Simulation summary

Q: What does harmonic transition-state theory on rev-vdW-DF2 give for the elementary step AlH2(N(CH3)3)* → AlH(N(CH3)3)* + H* over the Al/Sc-terminated Al3Sc(111) slab (remark: this method missed its lab check on barriers)?
A: The lg(k_fwd/s⁻¹) at 200 °C is 9.3, the lg(k_fwd/s⁻¹) at 300 °C is 10.0, the lg(k_fwd/s⁻¹) at 400 °C is 10.4 and the log10 of the reverse rate constant in s⁻¹ at 300 °C, per site at unit coverages is 9.7.

Task: estimate the optB88-vdW//r2SCAN+rVV10 result for SiH2I2 adsorbed on a full inhibitor layer of butanethiol (bound by BuSH → C4H9S* + ½ H2; 5.6 per nm²), less one molecule per cell, on clean (100) surface of TiN (surface cell area 1.78 nm²) (remark: not checked against measurements; the reference layer relaxed to a lower form).
Answer: molecular adsorption energy, E(surface + molecule) − E(surface) − E(molecule) -0.55 eV

Task: estimate the RPBE//rev-vdW-DF2 result for the fragmentation of adsorbed CH3C(CH2)CH3 into CH3CCH3 and CH2 adspecies on Si-terminated t-WSi2(112) (remark: not checked against measurements; the surface itself rearranges).
Answer: ΔrE for separately adsorbed species 0.41 eV

Q: What does optB88-vdW//rev-vdW-DF2 give for CuCl adsorbed on the CH3CH(CH2)CH3-precovered Al-terminated θ-CuAl2(001) surface (3.4 CH3CH(CH2)CH3/nm²) (supercell area of 1.46 nm²) (remark: the same calculation in rev-vdW-DF2 missed its lab check on clean surfaces; the surface itself rearranges; an adsorbed state may be short-lived)?
A: The ΔE_ads relative to the clean surface (positive = weaker adsorption) is 0.03 eV.

Task: estimate the r2SCAN+rVV10 result for ZnO (wurtzite), Mg content 58.3% of cation sites (cell relaxed to zero stress, single Mg28Zn20O48 SQS, all units switched together via the layered hexagonal phase) (remark: not checked against measurements).
Answer: polarization switching barrier 23.6 meV per formula unit and end-point energy difference of the switching path (final minus initial) at fixed dopant arrangement -0.1 meV per formula unit

Task: estimate the r2SCAN on r2SCAN+rVV10 geometries result for reacted Cr(CO)6 (split into C4CrO4 (on Ir) and 2 × CO (on Ir)) on bare Ir(111) (coverage 0.98 per nm²) (remark: other products may be lower).
Answer: work function of the adsorbate-covered surface 6.01 eV

Task: estimate the PBEsol ΔSCF on r2SCAN+rVV10 geometries result for a C atom (in C2H5Zn; bonded to 2 H, C and Zn) of the adsorbed product of the step N-H* + ZnEt2 → N-ZnEt* + C2H6 on β-Si3N4 (0001) facet functionalized with NH2 at 6.0/nm² and NH at 6.0/nm² (adsorbed at a surface density of 0.67 × 10¹⁴ per cm²) (remark: its lab check passed, but had no case like this; the product may have lower forms).
Answer: C 1s binding energy (referenced to the vacuum level of the adsorbate-free surface, calibrated to one measured line) 287.60 eV

Task: estimate the PBE0-D3(BJ) result for the gas-phase reaction BiH2(OMe) → BiH + MeOH (remark: not checked against measurements; the products need a change of spin).
Answer: one-step enthalpic barrier at 298 K 145.1 kJ mol⁻¹ and entropy change from reactants to transition state at 298 K and 1 bar, one step 3 J/(mol K)

Q: What does r²SCAN give for a Ga atom (bonded to 5 O; 3.11 Å from the defect) at an O vacancy holding two H (charge 0; as two H on metals; the missing O was bonded to 1 In and 2 Ga; nearest metals Ga at 1.8 Å, In at 2.1 Å, Ga at 2.5 Å, Zn at 3.3 Å and Ga at 3.4 Å) in amorphous In-Ga-Zn oxide (In:Ga:Zn = 2:3:1) (remark: such values missed their lab check; a learned potential made the glass)?
A: The ⁷¹Ga quadrupolar coupling constant C_Q is -21.3 MHz and the EFG asymmetry parameter η is 0.34.

Q: What does HSE give for an O vacancy holding one H in amorphous In-Ga-Zn oxide (In:Ga:Zn = 2:1:3) (Fermi level at the conduction band minimum, against ½O2 and ½H2) (remark: a learned potential made the glass; not checked against measurements)?
A: The SD of E_form over sites (charge state +1) is 0.39 eV.

Q: What does r2SCAN+rVV10//rev-vdW-DF2 give for the elementary step CH3CHCHCCH* → CH3CCHCCH* + H* at the Al/Ir-terminated (110) surface of IrAl (remark: the same calculation in rev-vdW-DF2 missed its lab check)?
A: The Ea from the adsorbed reactant is 0.77 eV and the transition-state energy referenced to the vapor-phase reactant is -2.47 eV.

Q: What does DD-RSH-CAM give for the molybdenum interstitial (Mo_i) in α-Al2O3 in R-3c, rhombohedral (remark: a lower state may be missing; less sure for a partly filled d or f shell; an unsure finite-size correction; the carriers may be the host's own; a charge may not be stable; the host's gap may be too wide; the guest may have taken a host atom's site; this method missed its lab check)?
A: The E(6+/5+) - E_VBM is 1.33 eV and the E_CBM - E(6+/5+) is 8.65 eV.

Q: What does r2SCAN+rVV10 give for ZrCp(NMe2)3 adsorbed on bare Pt(111) (associative (non-dissociative) adsorption at 0.94 nm⁻²)?
A: The slab deformation energy is 1.07 eV, the deformation energy of the adsorbate is 1.63 eV, the ΔE_int of the deformed adsorbate and slab is -6.28 eV and the nonlocal vdW term of the adsorption energy is -1.49 eV.

Task: estimate the harmonic transition-state theory on RPBE//rev-vdW-DF2 result for the reaction Ti(CH3)* + H* → Ti* + CH4* on Si-terminated TiSi(210) (axes b < c < a) (remark: the saddle is only one stage's, and another may be higher; DFT didn't follow the whole path).
Answer: log10(kf/s⁻¹) at 200 °C, per site at unit coverages 9.9, log10(kf/s⁻¹) at 300 °C, per site at unit coverages 10.5, log10(kf/s⁻¹) at 400 °C, per site at unit coverages 11.0 and log10 of the reverse rate constant in s⁻¹ at 300 °C, per site at unit coverages 10.9

Task: estimate the B2GP-PLYP-D3(BJ)//ωB97X-D3(BJ) result for the gas-phase dissociative ionization e⁻ + Pt(CO)3(PH3) → Pt(CO)2(PH3)⁺ + CO + 2 e⁻ (remark: not checked against measurements).
Answer: thermochemical threshold at 0 K 8.63 eV

Q: What does r²SCAN give for InGaZnO4 (R3m) with Ce on 25% of the In sites (3.1×10²¹ cm⁻³) (crystal with Ga and Zn in separate layers, periodic array of neutral dopants, at the undoped r2SCAN lattice, no spin-orbit coupling) (remark: the same calculation in HSE06 missed its lab check; dopant states pin the Fermi level, so the carrier count is an estimate)?
A: The electron optical mass parallel to c for the rigid-band host at equal carrier concentration is 0.377 m₀ and the optical effective mass for E ⊥ c (pure host, rigid bands, equal electron count) is 0.373 m₀.

Q: What does B3LYP-D4/C-PCM with no outer waters give for aqueous [Hf(OH)6]²⁻ (octahedral, singlet)?
A: The O–H bond length for the most positively charged H is 0.967 angstrom, the zero-point energy (ZPE) is 187.4 kJ mol⁻¹, the harmonic frequency ω of the symmetric stretching vibration of the bonds around Hf is 537 cm^-1 and the CN of Hf is 6.

Task: estimate the r2SCAN+rVV10//rev-vdW-DF2 result for CH3N(CH)CH3/Rh(111) (remark: the same calculation in rev-vdW-DF2 missed its lab check; the slab's lower magnetic state isn't used).
Answer: formation energy E_f with respect to gaseous CH4, NH3 and H2 2.14 eV

Task: estimate the DFT-LDA result for non-polar orthorhombic HfO2 (space group Pbcn) doped with 6.25 cat.% Ce (polar-phase (111) in-plane lattice, ε∥ = +2%, this phase in its lowest-energy epitaxial orientation, single quasirandom Hf30Ce2O64 supercell) (remark: not checked against measurements).
Answer: film energy relative to the polar orthorhombic phase (Pca2_1) film 84.6 meV per formula unit

Task: estimate the harmonic transition-state theory on RPBE//rev-vdW-DF2 result for the reaction CH3CHCH2* → CH3CHCH* + H* on Al-terminated RuAl(100).
Answer: lg(k_fwd/s⁻¹) at 200 °C 0.6, lg(k_fwd/s⁻¹) at 300 °C 2.7, lg(k_fwd/s⁻¹) at 400 °C 4.2, log10 of the reverse rate constant in s⁻¹ at 300 °C, per site at unit coverages 2.8 and log10 γ at 300 °C, γ = reaction probability per gas-surface collision -12.6

Task: estimate the scalar-relativistic CCSD(T) result for a pair of neutral Ca and Fe atoms in vacuum (lowest state found, referenced to the free atoms) (remark: not checked against measurements).
Answer: potential energy of interaction with the atoms 2 Å apart 1.756 eV and potential energy of interaction with the atoms 2.2 Å apart 0.945 eV

Task: estimate the rev-vdW-DF2 result for gaseous Al(py)Br3 (from the crystal with space group P21/c, 4 formula units per primitive cell).
Answer: μ 9.07 D, mean Al–Br bond distance 2.292 angstrom and mean Al–N bond distance 1.992 angstrom

Q: What does LAK + Boltzmann transport with a constant mean free path give for Ti3O in P-31c, trigonal (after r2SCAN structural relaxation) (remark: not checked against measurements)?
A: The orbital contribution to the transverse MR ratio (3-axis avg., B·λ = 100 T·nm) is 1.7 %, the orbital contribution to the transverse MR ratio (3-axis avg., B·λ = 1000 T·nm) is 45 %, the relative resistivity change from orbital motion in a longitudinal magnetic field, averaged over three axes at Bℓ = 100 T nm is 0.73 % and the relative resistivity change from orbital motion in a longitudinal magnetic field, averaged over three axes at Bℓ = 1000 T nm is 15 %.

Task: estimate the PBEsol ΔSCF on r2SCAN+rVV10 geometries result for an O atom (bonded to C, and to 2 W of the surface; one of 2 alike) of intact adsorbed Mo(CO)6 on adsorbate-free W(110) (adsorbed at a surface density of 0.88 × 10¹⁴ per cm²) (remark: its lab check passed, but had no case like this; at best metastable, as a reacted form is lower).
Answer: O 1s core-level binding energy relative to EF (calibrated against one experimental peak) 531.59 eV

Task: estimate the r²SCAN result for the chlorine–hydrogen complex (Cl_S–H_i) in 2H-MoS2 (2H polytype, experimental lattice constants, charge state 0).
Answer: 2-atom average of the S net atomic charge (Bader) at 3.6 Å from the defect center -0.62 e, 2-atom average of the Mo net atomic charge (Bader) at 3.9 Å from the defect center 1.24 e, 2-atom average of the S net atomic charge (Bader) at 4.5 Å from the defect center -0.64 e, Bader charge of one S atom 4.6 Å from the defect center -0.60 e and 2-atom average of the Mo net atomic charge (Bader) at 4.9 Å from the defect center 1.23 e

Task: estimate the ωB97X-D3(BJ) result for gaseous CaBr⁻ (singlet, anion of: calcium monobromide).
Answer: calcium–bromine distance 2.676 angstrom

Task: estimate the r²SCAN result for Sc at the fcc Cu Σ9 (221)[1-10] symmetric tilt GB (solute at the Cu site with the most free volume, 1 atom per 0.77 nm²) (remark: this method missed its lab check).
Answer: impurity segregation energy with respect to the substitutional position in bulk Cu (negative = attractive) -0.62 eV

Q: What does optB86b-vdW on r2SCAN geometries give for lithium on the aluminum site (Li_Al) in TiAlN2 in I41/amd, tetragonal (chemically ordered alloy) (remark: not checked against measurements)?
A: The E_sol(Li), μ_Li = E_bulk(Li), μ_Al = E_bulk(Al) is -0.26 eV.

Q: What does HSE06 on r2SCAN geometries give for an In atom (bonded to 6 O; to 7 O without the defect; 3.93 Å from the defect) at interstitial H (charge +1; as a hydroxyl; nearest metals Ga at 2.5 Å, Ga at 2.6 Å, Ga at 2.6 Å, In at 2.8 Å and In at 2.9 Å) in a-InGaO (In:Ga = 2:1) (remark: such values missed their lab check, which had only other elements; a learned potential made the glass)?
A: The indium-115 quadrupolar coupling C_Q is -154 MHz.

Q: What does r²SCAN give for hcp Ru Σ7 (21-30)[0001] symmetrical tilt grain boundary with Sc impurity (one impurity atom per 0.61 nm²) (remark: this method missed its lab check)?
A: The impurity segregation energy from substitutional solution in bulk ruthenium, energetically most favourable site (negative if bound) is -2.06 eV.

Q: What does GGA-PBEsol give for Cl at the Σ5 symmetric tilt grain boundary with [001] tilt axis and (310) GB plane in bcc Mo (one impurity atom per 0.78 nm²) (remark: the same calculation in r2SCAN missed its lab check)?
A: The impurity segregation energy from substitutional solution in bulk molybdenum, energetically most favourable site (negative if bound) is -1.56 eV.

Task: estimate the r2SCAN+rVV10 result for polar orthorhombic (Pca21) ZrO2 with Ge on 6.25% of the cation sites (film orientation (111), -2% biaxial strain, Zr30Ge2O64 simulation cell, one quasi-random structure).
Answer: effective CN of Ge 5.4, mean bond length at Ge sites 1.894 angstrom, effective CN of Zr 6.5, mean bond length at Zr sites 2.122 angstrom, effective CN of O 3.2 and mean bond length at O sites 2.102 angstrom